Calculated properties

According to r2SCAN on HSE06 geometries, silicon-site platinum in 4H-SiC (4H polytype, charge 0, spin 1, on the hexagonal site of Si, about Cs symmetry, nucleus: C with 4 Si at 1.88 to 1.89 Å, 4.76 Å from the atom with the most spin) (remark: the ground state is unsure; in a test radical the isotropic part was over 25% off the all-electron value) has an isotropic ¹³C hyperfine coupling constant of 9.04 MHz and a ¹³C anisotropic hyperfine parameter b (A∥ = a + 2b) of 1.36 MHz.

At the PBEsol on HSE06 geometries level, Be on C's site next to S on C's site in C (space group Fd-3m) (charge -1, spin 1/2, about Cs symmetry, nucleus: C with 3 C at 1.50 to 1.54 Å and 1 S at 1.78 Å, 1.78 Å from the atom with the most spin) shows an isotropic ¹³C hyperfine coupling constant of 131 MHz, a ¹³C anisotropic hyperfine parameter b (A∥ = a + 2b) of 6.73 MHz and a N↑ − N↓ in the atom's Voronoi cell of 0.070 electrons.